DFT (PBEsol) gives Cs2LiBiBr6 (P4/mmm) a volume of 35.9 Å³ per atom.